Simulation summary

According to r2SCAN, tetragonal NdZnSbO (#129) (temperature: 300) has a κL along c at 300 K (r2SCAN-BTE) of 1.99 W m⁻¹ K⁻¹ and a lattice thermal conductivity enhancement on isotopic purification at 300 K (r2SCAN) of 0.8 %.